Task: estimate the r2SCAN+rVV10 result for the etch step (*N)2SiF2 + HF(g) + NH3(g) → (*N)SiF3 + *NH + NH3(g) (HF breaking the Si-N back bond, with NH3 as the proton's relay; once the site has reacted with 1 HF; the site also has a dative bond to *NH2) on β-Si3N4(0001) with 6.0 × 10^14 cm⁻² NH2 and 6.0 × 10^14 cm⁻² NH (1.50 nm² cell) (remark: not checked against measurements; other bonds change too).
Answer: reaction energy (from the separated reactants to the separated products, at the best site found) -1.63 eV

Task: estimate the optB88-vdW//rev-vdW-DF2 result for CH3F adsorbed on Al/Cu-terminated θ-CuAl2(101) (remark: the same calculation in rev-vdW-DF2 missed its lab check).
Answer: adsorption energy (negative if bound) -0.26 eV and formation energy (against CH4(g), HF(g) and H2(g)) 0.82 eV

Task: estimate the r2SCAN ΔSCF result for an In atom (neighbours O at 2.05, 2.12, 2.14, 2.17, 2.23 and 2.63 Å; nearest metal In at 3.13 Å; 2.89 Å from the defect) at interstitial H (charge +1; as a hydroxyl; nearest metals In at 2.3 Å, In at 2.6 Å, In at 2.7 Å, In at 2.9 Å and In at 3.3 Å) in amorphous In-Ga-Zn oxide (In:Ga:Zn = 3:1:1) (remark: not checked against measurements; a learned potential made the glass; includes a lasting rearrangement of the glass; without the cell's charged background, about 0.2 eV higher per unit of positive charge).
Answer: core-level In 3d binding-energy shift (relative to its element's mean in the defect-free film) -0.37 eV

Q: What does harmonic transition-state theory on r2SCAN+rVV10//rev-vdW-DF2 give for the reaction Al(N(CH3)2)2(acac)* → Al(N(CH3)2)(acac)* + N(CH3)2* on Al-terminated Ni2Al3(10-11) (acac: acetylacetonate) (remark: the same calculation in rev-vdW-DF2 missed its lab check on barriers)?
A: The log10 of the forward rate constant in s⁻¹ (200 °C) is 7.1, the log10 of the forward rate constant in s⁻¹ (300 °C) is 8.2, the log10 of the forward rate constant in s⁻¹ (400 °C) is 9.0, the log10 of the backward rate constant in s⁻¹ (300 °C, per site at unit coverages) is 6.2 and the log10 of the reaction probability per collision from the gas (300 °C) is 0.0.

Q: What does LAK on r2SCAN geometries give for a Ga atom (bonded to 4 O; 3.84 Å from the defect) at an O vacancy holding one H (charge +1; as H on metal; the missing O was bonded to 2 In and 1 Ga; nearest metals Ga at 1.9 Å, In at 2.3 Å, In at 2.3 Å, Zn at 3.0 Å and In at 3.7 Å) in amorphous multicomponent oxide with In, Ga and Zn cations in a mole ratio of 1:2:1 (remark: such values missed their lab check; a learned potential made the glass)?
A: The quadrupole coupling C_Q of ⁷¹Ga is 11.6 MHz.

Q: What does DD-PBE0 on HSE06 geometries give for Pd replacing Si (PdSi) in 4H-SiC in P6_3mc (4H polytype, charge +1, spin 1/2, on the hexagonal site of Si, about C3v symmetry, nucleus: C with 4 Si at 1.88 to 1.89 Å, 2.95 Å from the atom with the most spin, mean of 3 alike)?
A: The isotropic ¹³C hyperfine coupling a is 9.34 MHz, the axial ¹³C hyperfine coupling b (A∥ = a + 2b) is 2.62 MHz and the net spin on the atom (in its Voronoi cell) is 0.024 electrons.

Q: What does LAK on r2SCAN geometries give for a Zn atom (bonded to 4 O; 3.77 Å from the defect) (the lower in coupling of 2 such) at an O vacancy with one H 3.8 Å away (charge -1; as H on metal; the missing O was bonded to 2 Ga and 1 Zn; the metals nearest to the vacant site are Zn at 1.7 Å, Ga at 1.8 Å, Zn at 2.1 Å, Zn at 2.4 Å and Zn at 2.8 Å) in amorphous Ga-Zn oxide (Ga:Zn = 1:2) (remark: such values missed their lab check; a learned potential made the glass; metals trap two of the electrons, and in HSE06 such forms are almost never as stable as charge +1)?
A: The quadrupole coupling C_Q of ⁶⁷Zn is 15.3 MHz.

Q: What does PBEsol on r2SCAN geometries give for Mn migration by the vacancy mechanism in PtAl2 in Fm-3m (on Al's site, paired with a vacancy of Al) (remark: the same calculation in r2SCAN missed its lab check)?
A: The activation energy of diffusion at a fixed vacancy concentration is 0.92 eV.

Q: What does B3LYP-D4/C-PCM give for the first transition state in the aqueous cleavage of the Si-N bond of Si(CH2SiH3)(OH)2-NHSiH3 (a cluster model of SiCN) by HF with H3PO4 (3 further explicit waters, etchant at 1 mol/L, its parts already together, associative path; at this point: Si-F forms and H transfer)?
A: The Si-N distance (bond to the leaving group) is 1.914 Å, the magnitude of the imaginary frequency is 222 cm-1, the Si-F distance (forming bond) is 2.295 Å and the angle between the forming bond and the bond to the leaving group is 177 degrees.

Task: estimate the DFT (r2SCAN) result for the Al-C pair (AlB–CB) in hexagonal BN (at the measured lattice, charge -1, C1 symmetry, atom: the defect's C, with 3 N as neighbours) (remark: the defect's name may not fit its relaxed structure).
Answer: single-atom (Einstein) wavenumber (stiffest axis, with all other atoms held) 1277 cm-1, single-atom (Einstein) wavenumber (middle axis, with all other atoms held) 1125 cm-1 and single-atom (Einstein) wavenumber (softest axis, with all other atoms held) 647 cm-1

Q: What does r2SCAN on HSE06 geometries give for Pt replacing Ti (PtTi) in rutile (TiO2) (charge +1, spin 1/2, about C1 symmetry, nucleus: Pt with 6 O at 1.90 to 1.99 Å, part of the defect, 1.9 Å from the atom with the most spin) (remark: transition-metal guests' couplings missed their lab check; the orbital term is left out, and may be large; in a test radical the isotropic part was over 25% off the all-electron value)?
A: The axial ¹⁹⁵Pt hyperfine coupling b (A∥ = a + 2b) is -135 MHz.

Task: estimate the HISS result for the Fe interstitial (Fe(i)) in wurtzite GaN (net spin 4 μB at charge +2 and 3 μB at charge +1) (remark: such values missed their lab check).
Answer: relaxation energy (charge +2, from the geometry of charge +1) 0.69 eV, Huang Rhys factor (charge +2, from the geometry of charge +1) 16, effective phonon energy (charge +2, along the +2/+1 configuration coordinate) 38 meV, relaxation energy (charge +1, from the geometry of charge +2) 0.74 eV, Huang Rhys factor (charge +1, from the geometry of charge +2) 17 and effective phonon energy (charge +1, along the +2/+1 configuration coordinate) 38 meV

Q: What does DFT (r2SCAN) give for the 11 O atoms (those within 4 Å of the defect) at an O vacancy holding one H (charge +1; as H on metal; the missing O was bonded to 1 In and 3 Zn; nearest metals Zn at 1.7 Å, Zn at 2.2 Å, In at 2.2 Å, Zn at 2.5 Å and Zn at 3.2 Å) in amorphous InZnO_x (In/Zn = 1/3) (remark: not checked against measurements; a learned potential made the glass; without the cell's charged background, about 0.2 eV higher per unit of positive charge)?
A: The mean initial-state O 1s binding-energy shift (relative to the same atoms without the defect) is 0.17 eV.

Task: estimate the DFT (r2SCAN) result for Br trapped at a vacancy in Pd in Fm-3m (Br next to 12 Pd) (remark: run without spin, though r2SCAN would give the crystal moments; rough, from a coarse k-mesh).
Answer: relaxation volume 5.6 Å³

Task: estimate the CCSD(T) with a fixed core hole on r2SCAN+rVV10 geometries result for a Cl atom (bonded to S; one of 2 alike) of gaseous sulfuryl chloride (SO2Cl2) (isolated molecule).
Answer: core-level Cl 2p3/2 binding-energy shift (relative to Cl bonded to H in gaseous HCl) 0.04 eV

Task: estimate the r2SCAN ΔSCF result for an In atom (neighbours O at 2.03, 2.15, 2.16, 2.18, 2.32 and 2.34 Å; nearest metal Ga at 2.97 Å; 2.87 Å from the defect) at interstitial H (charge +1; as a hydroxyl; nearest metals Ga at 2.2 Å, Zn at 2.4 Å, Ga at 2.7 Å, In at 2.8 Å and In at 2.9 Å) in amorphous multicomponent oxide with In, Ga and Zn cations in a mole ratio of 1:4:1 (remark: not checked against measurements; a learned potential made the glass; without the cell's charged background, about 0.2 eV higher per unit of positive charge).
Answer: core-level In 3d binding-energy shift (relative to its element's mean in the defect-free film) 0.00 eV

Task: estimate the RPBE on rescaled PBEsol geometries result for the [1-210] step (for a miscut toward (10-10)) on the (10-11) surface of Co in P6_3/mmc (unreconstructed, terrace ending in a close pair of planes, one layer high, from the vicinal (20-21) surface with terraces 8.0 Å wide, second lowest-energy edge termination in PBEsol, whose least coordinated atom is Co with 6 neighbours) (remark: such dipoles came out smaller than the few measured ones).
Answer: step dipole moment per period (positive if it lowers the work function) 0.196 D

Task: estimate the rev-vdW-DF2//r2SCAN+rVV10 result for the etch step HCl(g) → Cl (on 1 Al) + H (on 1 O), with the surface's O-Al and O-Al parted (HCl splitting its H-Cl bond, starting over Al and O) on amorphous Al2O3 with a surface F coverage of 7.2 nm⁻² (1.11 nm² cell) (remark: not checked against measurements; a lower path may exist; a surface atom is also pulled from its site; one patch of a glass that a learned potential made; the surface is metastable, as it has a lower form).
Answer: activation barrier (from the adsorbed state) 0.41 eV, transition-state energy (relative to the separated reactants) -0.23 eV and reverse barrier 0.88 eV

Q: What does HSE06 on r2SCAN geometries give for an In atom (neighbours O at 2.09, 2.10, 2.14, 2.21 and 2.30 Å; nearest metal Ga at 3.13 Å; 2.06 Å from the defect) at an O vacancy (charge +1; the missing O was bonded to 1 In and 2 Ga; nearest metals Ga at 1.6 Å, In at 2.1 Å, Ga at 2.8 Å, In at 3.4 Å and Ga at 3.5 Å) in amorphous In-Ga oxide (In:Ga = 1:1) (remark: not checked against measurements; a learned potential made the glass; this method's Ga and In couplings were 30 to 70% too small in two measured radicals; the isotropic part lacks core polarization)?
A: The isotropic ¹¹⁵In hyperfine coupling is 929 MHz, the principal ¹¹⁵In hyperfine value (smallest in size) is 885 MHz, the principal ¹¹⁵In hyperfine value (middle in size) is 890 MHz and the principal ¹¹⁵In hyperfine value (largest in size) is 1013 MHz.

Q: What does rev-vdW-DF2 give for monolayer SnS2 on a polar monolayer of CuBiP2S6 (√3×√3 on 1×1 cells, rotated by 30°, the polar layer strained to fit, the polar layer's dipole towards SnS2, which lies on its side with the Cu) (remark: not checked against measurements)?
A: The interlayer spacing between the facing atomic planes is 3.020 Å and the electrostatic potential step (vacuum above minus below) is 0.228 V.

Task: estimate the TASK result for a Ge vacancy near the interface of SiO2 on Si0.5Ge0.5(001) strained to Si (3.3 Å into the Si0.5Ge0.5 from interface 2, at a site bonded to 2 Ge + 2 Si) (remark: one site in one model; one charge is only metastable; a nearby site is lower; a lower state of another sort isn't counted; includes a wider rearrangement of the stack; its rebonding leaves an atom further out short of a bond; not converged with the cell's size; the same calculation in HSE06 missed its lab check).
Answer: transition level above valence band of Si0.5Ge0.5 (-1/-2) 1.30 eV

Q: What does DFT-LDA give for layered hexagonal (held flat) AlN with P on 4.17% of the anion sites (stress-free, Al48P2N46 cell) (remark: not checked against measurements)?
A: The lattice constant a is 3.299 Å and the lattice constant c is 4.201 Å.

Task: estimate the r2SCAN on HSE06 geometries result for Ca replacing Sn (CaSn) in cassiterite (SnO2) (charge -1, spin 1/2, about Cs symmetry, nucleus: O with 3 Sn at 2.07 to 2.10 Å, 2.84 Å from the atom with the most spin, mean of 2 alike).
Answer: quadrupole coupling eQVzz/h of ¹⁷O 5.79 MHz and net spin on the atom (in its Voronoi cell) 0.034 electrons

Q: What does DFT (r2SCAN) give for sulfur substituting for iridium at an off-centre position in Ir in Fm-3m (108-site supercell)?
A: The middle principal value of the elastic dipole tensor is 4.5 eV and the highest principal value of the elastic dipole tensor is 6.8 eV.